First-principles data

the P + Sn system (two neutral atoms in free space) (lowest electronic state found, head-on collision, by centre-of-mass energy) was studied in scalar-relativistic LDA (remark: not checked against measurements), where its r<sub>min</sub> at 1000 eV equals 0.559 Å and its r<sub>min</sub> at 3000 eV equals 0.3785 Å. Within scalar-relativistic PBE0, the Ne + La system (two neutral atoms in free space) (lowest electronic state found, head-on collision, by centre-of-mass energy) (remark: not checked against measurements) is found to have a r<sub>min</sub> at 1 eV of 2.182 Å, a r<sub>min</sub> at 3 eV of 1.899 Å, a r<sub>min</sub> at 10 eV of 1.576 Å, a r<sub>min</sub> at 30 eV of 1.272 Å, a r<sub>min</sub> at 100 eV of 0.970 Å and a r<sub>min</sub> at 300 eV of 0.744 Å. the Cl + Cd system (two neutral atoms in free space) (lowest electronic state found, head-on collision, by centre-of-mass energy) was studied in scalar-relativistic CCSD(T) (remark: not checked against measurements), where its r<sub>min</sub> at 1000 eV equals 0.573 Å and its r<sub>min</sub> at 3000 eV equals 0.3887 Å. an isolated pair of neutral Zn and Rh atoms (lowest electronic state found, head-on collision, by centre-of-mass energy) was studied in scalar-relativistic LDA (remark: not checked against measurements), where its r<sub>min</sub> at 1 eV equals 1.786 Å, its r<sub>min</sub> at 3 eV equals 1.694 Å, its r<sub>min</sub> at 10 eV equals 1.522 Å, its r<sub>min</sub> at 30 eV equals 1.316 Å, its r<sub>min</sub> at 100 eV equals 1.064 Å and its r<sub>min</sub> at 300 eV equals 0.832 Å. an isolated pair of neutral Ca and Zn atoms (lowest electronic state found, head-on collision, by centre-of-mass energy) was studied in scalar-relativistic Hartree-Fock (remark: not checked against measurements), where its r<sub>min</sub> at 1000 eV equals 0.517 Å and its r<sub>min</sub> at 3000 eV equals 0.3483 Å. the Be + In system (two neutral atoms in free space) (lowest electronic state found, head-on collision, by centre-of-mass energy) was studied in scalar-relativistic r2SCAN (remark: not checked against measurements), where its r<sub>min</sub> at 1000 eV equals 0.3658 Å and its r<sub>min</sub> at 3000 eV equals 0.2279 Å. Within scalar-relativistic LDA, the Rh + Hg system (two neutral atoms in free space) (lowest electronic state found, head-on collision, by centre-of-mass energy) (remark: not checked against measurements) is found to have a r<sub>min</sub> at 1 eV of 2.026 Å, a r<sub>min</sub> at 3 eV of 1.917 Å, a r<sub>min</sub> at 10 eV of 1.729 Å, a r<sub>min</sub> at 30 eV of 1.507 Å, a r<sub>min</sub> at 100 eV of 1.236 Å and a r<sub>min</sub> at 300 eV of 0.986 Å. an isolated pair of neutral Cu and Ta atoms (lowest electronic state found, head-on collision, by centre-of-mass energy) was studied in scalar-relativistic ωB97M-V (remark: not checked against measurements; lacks spin-orbit coupling, which matters here), where its r<sub>min</sub> at 1 eV equals 1.897 Å, its r<sub>min</sub> at 3 eV equals 1.769 Å, its r<sub>min</sub> at 10 eV equals 1.553 Å, its r<sub>min</sub> at 30 eV equals 1.322 Å and its r<sub>min</sub> at 100 eV equals 1.074 Å. the P + Zr system (two neutral atoms in free space) (lowest electronic state found, head-on collision, by centre-of-mass energy) was studied in scalar-relativistic r2SCAN (remark: not checked against measurements), where its r<sub>min</sub> at 300 eV equals 0.771 Å, its r<sub>min</sub> at 1000 eV equals 0.525 Å and its r<sub>min</sub> at 3000 eV equals 0.3517 Å. Within scalar-relativistic ωB97M-V, the Pd + Hf system (two neutral atoms in free space) (lowest electronic state found, head-on collision, by centre-of-mass energy) (remark: not checked against measurements; lacks spin-orbit coupling, which matters here) is found to have a r<sub>min</sub> at 1 eV of 1.842 Å, a r<sub>min</sub> at 3 eV of 1.759 Å, a r<sub>min</sub> at 10 eV of 1.603 Å, a r<sub>min</sub> at 30 eV of 1.409 Å and a r<sub>min</sub> at 100 eV of 1.166 Å. Within scalar-relativistic PBE0, the Mg + Ti system (two neutral atoms in free space) (lowest electronic state found, head-on collision, by centre-of-mass energy) (remark: not checked against measurements) is found to have a r<sub>min</sub> at 1 eV of 2.157 Å, a r<sub>min</sub> at 3 eV of 1.885 Å, a r<sub>min</sub> at 10 eV of 1.506 Å, a r<sub>min</sub> at 30 eV of 1.197 Å, a r<sub>min</sub> at 100 eV of 0.904 Å and a r<sub>min</sub> at 300 eV of 0.627 Å. the Cl + Ta system (two neutral atoms in free space) (lowest electronic state found, head-on collision, by centre-of-mass energy) was studied in scalar-relativistic PBE0 (remark: not checked against measurements), where its r<sub>min</sub> at 300 eV equals 0.822 Å, its r<sub>min</sub> at 1000 eV equals 0.585 Å and its r<sub>min</sub> at 3000 eV equals 0.4154 Å. Within scalar-relativistic CCSD(T), the Te + La system (two neutral atoms in free space) (lowest electronic state found, head-on collision, by centre-of-mass energy) (remark: not checked against measurements; less sure, as one determinant describes the pair poorly) is found to have a r<sub>min</sub> at 10 eV of 1.910 Å and a r<sub>min</sub> at 30 eV of 1.665 Å. the Si + Ta system (two neutral atoms in free space) (lowest electronic state found, head-on collision, by centre-of-mass energy) was studied in scalar-relativistic MP2 (remark: not checked against measurements), where its r<sub>min</sub> at 300 eV equals 0.793 Å and its r<sub>min</sub> at 1000 eV equals 0.561 Å. the O + Ru system (two neutral atoms in free space) (lowest electronic state found, head-on collision, by centre-of-mass energy) was studied in scalar-relativistic r2SCAN (remark: not checked against measurements), where its r<sub>min</sub> at 1000 eV equals 0.4427 Å and its r<sub>min</sub> at 3000 eV equals 0.2889 Å. the V + Se system (two neutral atoms in free space) (lowest electronic state found, head-on collision, by centre-of-mass energy) was studied in scalar-relativistic PBE0 (remark: not checked against measurements), where its r<sub>min</sub> at 1 eV equals 1.692 Å, its r<sub>min</sub> at 3 eV equals 1.630 Å, its r<sub>min</sub> at 10 eV equals 1.488 Å, its r<sub>min</sub> at 30 eV equals 1.287 Å, its r<sub>min</sub> at 100 eV equals 1.023 Å and its r<sub>min</sub> at 300 eV equals 0.784 Å. Within scalar-relativistic LDA, an isolated pair of neutral N and Re atoms (lowest electronic state found, head-on collision, by centre-of-mass energy) (remark: not checked against measurements; lacks spin-orbit coupling, which matters here) is found to have a r<sub>min</sub> at 1 eV of 1.264 Å, a r<sub>min</sub> at 3 eV of 1.236 Å, a r<sub>min</sub> at 10 eV of 1.161 Å, a r<sub>min</sub> at 30 eV of 1.033 Å and a r<sub>min</sub> at 100 eV of 0.846 Å. the Ca + Hg system (two neutral atoms in free space) (lowest electronic state found, head-on collision, by centre-of-mass energy) was studied in scalar-relativistic LDA (remark: not checked against measurements), where its r<sub>min</sub> at 1 eV equals 2.382 Å, its r<sub>min</sub> at 3 eV equals 2.105 Å, its r<sub>min</sub> at 10 eV equals 1.745 Å, its r<sub>min</sub> at 30 eV equals 1.432 Å, its r<sub>min</sub> at 100 eV equals 1.123 Å and its r<sub>min</sub> at 300 eV equals 0.871 Å. Within scalar-relativistic r2SCAN, an isolated pair of neutral Cu and Bi atoms (lowest electronic state found, head-on collision, by centre-of-mass energy) (remark: not checked against measurements; lacks spin-orbit coupling, which matters here) is found to have a r<sub>min</sub> at 1 eV of 1.898 Å, a r<sub>min</sub> at 3 eV of 1.804 Å, a r<sub>min</sub> at 10 eV of 1.624 Å, a r<sub>min</sub> at 30 eV of 1.408 Å and a r<sub>min</sub> at 100 eV of 1.149 Å. an isolated pair of neutral Ne and Cl atoms (lowest electronic state found, head-on collision, by centre-of-mass energy) was studied in scalar-relativistic CCSD(T) (remark: not checked against measurements), where its r<sub>min</sub> at 1 eV equals 1.994 Å, its r<sub>min</sub> at 3 eV equals 1.710 Å, its r<sub>min</sub> at 10 eV equals 1.374 Å, its r<sub>min</sub> at 30 eV equals 1.053 Å, its r<sub>min</sub> at 100 eV equals 0.783 Å and its r<sub>min</sub> at 300 eV equals 0.582 Å. Within scalar-relativistic r2SCAN, the Ne + Ir system (two neutral atoms in free space) (lowest electronic state found, head-on collision, by centre-of-mass energy) (remark: not checked against measurements) is found to have a r<sub>min</sub> at 300 eV of 0.732 Å, a r<sub>min</sub> at 1000 eV of 0.521 Å and a r<sub>min</sub> at 3000 eV of 0.3563 Å. Within scalar-relativistic LDA, the F + Hf system (two neutral atoms in free space) (lowest electronic state found, head-on collision, by centre-of-mass energy) (remark: not checked against measurements; lacks spin-orbit coupling, which matters here) is found to have a r<sub>min</sub> at 1 eV of 1.350 Å, a r<sub>min</sub> at 3 eV of 1.318 Å, a r<sub>min</sub> at 10 eV of 1.233 Å, a r<sub>min</sub> at 30 eV of 1.091 Å and a r<sub>min</sub> at 100 eV of 0.881 Å. the Mn + Cs system (two neutral atoms in free space) (lowest electronic state found, head-on collision, by centre-of-mass energy) was studied in scalar-relativistic Hartree-Fock (remark: not checked against measurements), where its r<sub>min</sub> at 1 eV equals 3.086 Å, its r<sub>min</sub> at 3 eV equals 2.432 Å, its r<sub>min</sub> at 10 eV equals 1.903 Å, its r<sub>min</sub> at 30 eV equals 1.489 Å, its r<sub>min</sub> at 100 eV equals 1.141 Å and its r<sub>min</sub> at 300 eV equals 0.879 Å. an isolated pair of neutral Si and Cr atoms (lowest electronic state found, head-on collision, by centre-of-mass energy) was studied in scalar-relativistic PBE0 (remark: not checked against measurements), where its r<sub>min</sub> at 1 eV equals 1.743 Å, its r<sub>min</sub> at 3 eV equals 1.616 Å, its r<sub>min</sub> at 10 eV equals 1.397 Å, its r<sub>min</sub> at 30 eV equals 1.161 Å, its r<sub>min</sub> at 100 eV equals 0.908 Å and its r<sub>min</sub> at 300 eV equals 0.674 Å. Within scalar-relativistic LDA, the S + I system (two neutral atoms in free space) (lowest electronic state found, head-on collision, by centre-of-mass energy) (remark: not checked against measurements) is found to have a r<sub>min</sub> at 1 eV of 1.798 Å, a r<sub>min</sub> at 3 eV of 1.732 Å, a r<sub>min</sub> at 10 eV of 1.590 Å, a r<sub>min</sub> at 30 eV of 1.389 Å, a r<sub>min</sub> at 100 eV of 1.105 Å and a r<sub>min</sub> at 300 eV of 0.829 Å. the Se + Sn system (two neutral atoms in free space) (lowest electronic state found, head-on collision, by centre-of-mass energy) was studied in scalar-relativistic MP2 (remark: not checked against measurements), where its r<sub>min</sub> at 1 eV equals 1.799 Å, its r<sub>min</sub> at 3 eV equals 1.741 Å, its r<sub>min</sub> at 10 eV equals 1.609 Å, its r<sub>min</sub> at 30 eV equals 1.410 Å, its r<sub>min</sub> at 100 eV equals 1.142 Å and its r<sub>min</sub> at 300 eV equals 0.907 Å. Within scalar-relativistic PBE0, the B + I system (two neutral atoms in free space) (lowest electronic state found, head-on collision, by centre-of-mass energy) (remark: not checked against measurements) is found to have a r<sub>min</sub> at 1 eV of 1.575 Å, a r<sub>min</sub> at 3 eV of 1.509 Å, a r<sub>min</sub> at 10 eV of 1.362 Å, a r<sub>min</sub> at 30 eV of 1.157 Å, a r<sub>min</sub> at 100 eV of 0.872 Å and a r<sub>min</sub> at 300 eV of 0.630 Å. the Ru + Tl system (two neutral atoms in free space) (lowest electronic state found, head-on collision, by centre-of-mass energy) was studied in scalar-relativistic MP2 (remark: not checked against measurements), where its r<sub>min</sub> at 300 eV equals 0.991 Å and its r<sub>min</sub> at 1000 eV equals 0.747 Å. an isolated pair of neutral Y and Tl atoms (lowest electronic state found, head-on collision, by centre-of-mass energy) was studied in scalar-relativistic r2SCAN (remark: not checked against measurements), where its r<sub>min</sub> at 300 eV equals 0.982 Å, its r<sub>min</sub> at 1000 eV equals 0.733 Å and its r<sub>min</sub> at 3000 eV equals 0.532 Å. the Rh + Ba system (two neutral atoms in free space) (lowest electronic state found, head-on collision, by centre-of-mass energy) was studied in scalar-relativistic r2SCAN (remark: not checked against measurements), where its r<sub>min</sub> at 1 eV equals 1.780 Å, its r<sub>min</sub> at 3 eV equals 1.726 Å, its r<sub>min</sub> at 10 eV equals 1.607 Å, its r<sub>min</sub> at 30 eV equals 1.434 Å, its r<sub>min</sub> at 100 eV equals 1.200 Å and its r<sub>min</sub> at 300 eV equals 0.974 Å. the Sb + Cs system (two neutral atoms in free space) (lowest electronic state found, head-on collision, by centre-of-mass energy) was studied in scalar-relativistic r2SCAN (remark: not checked against measurements), where its r<sub>min</sub> at 1000 eV equals 0.747 Å and its r<sub>min</sub> at 3000 eV equals 0.536 Å. Within scalar-relativistic CCSD(T), the O + Au system (two neutral atoms in free space) (lowest electronic state found, head-on collision, by centre-of-mass energy) (remark: not checked against measurements) is found to have a r<sub>min</sub> at 1 eV of 1.509 Å, a r<sub>min</sub> at 3 eV of 1.439 Å, a r<sub>min</sub> at 10 eV of 1.304 Å, a r<sub>min</sub> at 30 eV of 1.131 Å, a r<sub>min</sub> at 100 eV of 0.905 Å and a r<sub>min</sub> at 300 eV of 0.698 Å.